First-principles data

An isolated sheet of ordered Bi2Te2.5S0.5 was studied in DFT-PBE (remark: doubtful), where its electron affinity (EA) equals 4.4 eV. Within PBE+D3(BJ), ordered GaTeCl0.5I0.5 in P2/m, no. 10 is found to have an average layer spacing d_avg of 7.614 angstrom.